Calculations on rhombohedral Al2B3N4P [R3m] with DFT-LDA (remark: doubtful: it includes the strain energy of another functional's geometry) yield an E_f of -1.03 eV per atom.

With r2SCAN meta-GGA, we obtain for monoclinic YAlGa6N8 [C2/m] (remark: doubtful) an E_f of -0.47 eV per atom.

With r2SCAN meta-GGA, we obtain for In7P4As3 [Cm] (remark: doubtful: it includes the strain energy of another functional's geometry) an E_f of -0.37 eV per atom.

With DFT (PBEsol), we obtain for orthorhombic YSc6InN8 [Pmm2] (remark: doubtful: it includes the strain energy of another functional's geometry) an E_f of -1.98 eV per atom.

With revTPSS, we obtain for cubic BaBiO3 [Fm-3m] an E_f of -1.89 eV per atom.

Calculations on orthorhombic InCuO [Pma2] with rev-vdW-DF2 yield an E_f of -0.57 eV per atom.

Calculations on HfMoO5 [Cm] (Cm order with 71% unlike pairs) with r2SCAN meta-GGA yield an E_f of -2.71 eV per atom.

With PBE+U, we obtain for monoclinic YCr3Fe4O12 [C2/m] an E_f of -2.04 eV per atom.

Calculations on monoclinic Ta2F [C2/m] with LAK (remark: doubtful: it includes the strain energy of another functional's geometry) yield an E_f of -0.95 eV per atom.

Calculations on HfSnSe4 [Cmmm] with DFT-LDA (remark: doubtful: it includes the strain energy of another functional's geometry) yield an E_f of -0.65 eV per atom.

With DFT (PBEsol), we obtain for monoclinic In7P5As2 [C2] (C2 order with 43% unlike pairs) an E_f of -0.20 eV per atom.

Calculations on cubic AuScAg2 [Fm-3m] with DFT (PBEsol) yield an E_f of -0.34 eV per atom.